1. CoH₈Li₂Pa in P2/m: DFT (r2SCAN) plasma frequency ωp 1.57 eV, RMS Fermi velocity 2.00 ×10⁵ m/s, λ × ρ0 46.2 ×10⁻¹⁶ Ω m², minimum plasma energy ħω_p 1.15 eV, maximum plasma frequency 2.16 eV, ρλ product along the best axis 28.6 ×10⁻¹⁶ Ω m²
2. H₂O₄TbY in Pm: DFT (r2SCAN) effective hole mass parallel to a 1.0 mₑ, b-axis hole effective mass 1.5 mₑ, hole effective mass mh* normal to the (001) plane 12 mₑ
3. DyRb₂Se₄Tm in P2/m: r²SCAN+rVV10 shifted to the HSE06 gap (remark: 4f levels left out) theoretical absorption onset energy minus bandgap 0.80 eV, optical absorption edge at 10 μm⁻¹ (direct transitions only) 3.59 eV, α at 589 nm (direct transitions only) 0.00 per μm, limiting efficiency of a 0.5-micrometre-thick solar cell based on the direct absorption spectrum 1.1 %
4. La3Pt4Sn4 in Immm: DFT (r2SCAN) density of states at the Fermi level 0.59 per eV per atom
5. SrAg3Ge in I4mm: DFT (r2SCAN) Bader volume averaged over Sr sites 20.1 Å3, Bader volume averaged over Ag sites 23.6 Å3, Bader volume averaged over Ge sites 22.2 Å3
6. C₁₆H₁₅IN₂ in P1̄: r²SCAN+rVV10 shifted to the HSE06 gap theoretical absorption onset energy minus bandgap 0.04 eV, optical absorption edge at 10 μm⁻¹ (direct transitions only) 2.52 eV, α at 589 nm (direct transitions only) 0.00 per μm, limiting efficiency of a 0.5-micrometre-thick solar cell based on the direct absorption spectrum 12.7 %
7. IrRh₅Zr₂ in Pbam: DFT (r2SCAN) interband contribution to ε2 at 0.5 eV 28, interband contribution to ε2 at 0.75 eV 35, interband contribution to ε2 at 1 eV 59, interband contribution to ε2 at 1.25 eV 48, interband contribution to ε2 at 1.5 eV 36, interband contribution to ε2 at 2 eV 21
8. Sb₃Sc₂Y in I4/mmm: hybrid DFT (HSE06) theoretical electronic band gap 0.00 eV